First-principles data

crystal	case	method	remark	result
Si–O bond cleavage in SiH2(OH)–OSiH3 (hydrogen silsesquioxane cluster model) by HF with H3O⁺ in aqueous solution	3 more waters included explicitly, 1 mol dm⁻³ etchant with its components already associated, proceeds associatively	LC-ωPBE-D3(BJ)/SMD//B3LYP-D4	this method missed its lab check	Gibbs free energy of the reactant complex relative to the separated reactants at 25 °C 32.2 kJ/mol; ΔG(separated reactants → TS1) for Si-F formation with 3 H transfers at 25 °C 60.7 kJ/mol; relative free energy ΔG of the adduct IM1 at 25 °C (separated reactants taken as zero) 22.7 kJ/mol; Gibbs free energy of the second intermediate (adduct) relative to the separated reactants at 25 °C 49.2 kJ/mol; relative free energy ΔG of the adduct INT3 at 25 °C with the separated reactants as reference 29.1 kJ/mol; Gibbs free energy of the product complex relative to the separated reactants at 25 °C 20.6 kJ/mol
cleavage of the Si-N bond in Si(NHSiH3)3-NH2 (Si3N4 cluster model) by aqueous HF in the presence of H3PO4	3 more waters included explicitly, 1 mol dm⁻³ etchant with its components already associated, proceeds associatively	PBE0-D3(BJ)/SMD//B3LYP-D4	this method missed its lab check	Gibbs free energy of the reactant complex relative to the separated reactants at 25 °C -18.7 kJ/mol; G_rel of the 1st TS (forming Si–O bond, 25 °C, zero at separated reactants) 10.8 kJ/mol; relative free energy ΔG of the adduct IM1 at 25 °C (separated reactants taken as zero) -12.5 kJ/mol; ΔG of TS2 vs. separated reactants (H transfer, 25 °C) -9.3 kJ/mol; Gibbs free energy of the second intermediate (adduct) relative to the separated reactants at 25 °C -30.1 kJ/mol; Gibbs free energy of the third transition state (Si–F bond formation with 2 H transfers) relative to the separated reactants at 25 °C 13.7 kJ/mol